| formula | space group | method | shear elastic modulus [GPa] | elastic modulus (E) [GPa] |
|---|---|---|---|---|
| TcPdAl2 | P4/mmm | r2SCAN | 87 | 227 |
| Au₈MnCs₈I₁₅Br₈ | P1 | r2SCAN+rVV10 | 7 | 18 |
| Mg3BeTe4 | P-43m | r2SCAN | 18 | 46 |
| SnPdSe₂ | Pmn2₁ | r2SCAN+rVV10 | 32 | 84 |
| Sc6Cu2O | P21/c | r2SCAN | 49 | 125 |
| Sr2AlSbO6 | Fm-3m | r2SCAN | 118 | 290 |
| Pt₈Sb | I4/mmm | r2SCAN | 47 | 133 |
| GaZr₃ | P4₂/n | r2SCAN | 45 | 117 |
| In₂Ba₃Sb₄ | Pnnm | r2SCAN+rVV10 | 19 | 47 |
| MgSO₄ | Cmcm | r2SCAN | 56 | 134 |
| Pt₆Mg₂B | P4/mmm | r2SCAN | 58 | 160 |
| garnet-type Ga₃Lu₂La₃O₁₂ | - | r2SCAN | 68 | 177 |